Calculated properties

Sc-Ru compound Sc3Ru (Pnma) / r²SCAN / mean net atomic charge of Sc from Bader analysis 1.11 e / mean net atomic charge of Ru from Bader analysis -3.33 e